Calculated properties

We ran RPBE//rev-vdW-DF2 on the reaction MoCp2Cl2* → MoCp2Cl* + Cl* on Mo(110) precovered with 6.8 Cl per nm² (1.75 nm² cell) (remark: an adsorbed state may be short-lived; no saddle, as the path falls straight to the products; the reactant is unbound in this method, so this means little) and found that its maximum energy along the proposed reaction path, relative to the adsorbed reactant is 0.07 eV.
We ran rev-vdW-DF2 on the reaction Al(N(CH3)2)2(Me-amd)* → Al(N(CH3)2)(Me-amd)* + N(CH3)2* on Al-terminated NiAl(100) (Me-amd: N,N'-dimethylacetamidinate) (remark: this method missed its lab check; the barrier may be far too high, as the path may not begin at the reactant's lowest pose; no saddle, as the path falls straight to the products) and found that its maximum energy along the proposed reaction path, relative to the adsorbed reactant is 0.79 eV and its barrier along the proposed path, relative to the gas-phase reactant is -3.24 eV.
We ran RPBE//rev-vdW-DF2 on SiHCH3* → SiCH3* + H* on the Ni/Si-terminated NiSi(010) surface (lattice parameters b < a < c) (remark: no saddle was found on the path) and found that its maximum energy along the proposed reaction path, relative to the adsorbed reactant is 0.15 eV.
When the reaction Al(CH3)2Cl* → Al(CH3)Cl* + CH3* on Al-terminated RuAl(100) precovered with 1.9 tmm per nm² (1.07 nm² cell, tmm: trimethylenemethane) is calculated with rev-vdW-DF2 (remark: this method missed its lab check on clean surfaces' barriers; the barrier may be too high, as the path starts above the reactants' lowest state; no saddle, and the path may rise further), the maximum energy along the proposed reaction path, relative to the adsorbed reactant is 0.96 eV and the barrier along the proposed path, relative to the gas-phase reactant is -0.83 eV.